Calculated properties

Task: estimate the HSE06 result for Os on Zr's site in monoclinic ZrO2 (P21/c) (charge -3, spin 1/2, about C1 symmetry, nucleus: Zr with 7 O at 2.10 to 2.25 Å, 2.9 Å from the atom with the most spin) (remark: hardly checked against measurements for such a metal; this charge is never the stable one; the isotropic part is numerically unsure by about 3 MHz; the isotropic part lacks core polarization).
Answer: isotropic hyperfine parameter a for zirconium-91 -3.66 MHz

Task: estimate the PBEsol on HSE06 geometries result for the nitrogen–fluorine complex (NO–FO) in ordered Hf0.5Zr0.5O2 (Pc, #7) (polar orthorhombic phase, Hf and Zr in alternate (001) planes, charge -1, spin 1/2, on the O site with 1 Hf and 2 Zr at a mean 2.11 Å and the O site with 2 Hf and 2 Zr at a mean 2.19 Å, about C1 symmetry, nucleus: Zr with 7 O at 2.08 to 2.21 Å, 3.31 Å from the atom with the most spin) (remark: hardly checked against measurements for such a metal; much of the isotropic part may be the PAW potential's error; the isotropic part is numerically unsure by about 3 MHz; the orbital term is left out, and may be large; the isotropic part lacks core polarization).
Answer: isotropic hyperfine parameter a for zirconium-91 19.7 MHz

Q: What does PBEsol on HSE06 geometries give for Zr on Hf's site in HfO2 (Pca21) (charge -1, spin 1/2, about C1 symmetry, nucleus: Zr with 7 O at 2.10 to 2.29 Å, part of the defect and with the most spin) (remark: hardly checked against measurements for such a metal; much of the isotropic part may be the PAW potential's error; the isotropic part is numerically unsure by about 3 MHz; the electron may be partly the host's own; the orbital term is left out, and may be large; the isotropic part lacks core polarization)?
A: The isotropic hyperfine parameter a for zirconium-91 is 48.6 MHz.